Compound; Space group; Theory; Electron effective mass [m0]
CsLiPbF6; P312; DFT-PBEsol; 1.14